First-principles data

With PBEsol, we obtain for Zn at the Σ11 (113)[1-10] symmetric tilt grain boundary in fcc Al (one solute atom per 0.93 nm²) (remark: the same calculation in r2SCAN missed its lab check) a minimum segregation energy over all sites, relative to a substitutional site in bulk Al (negative if bound) of -0.06 eV.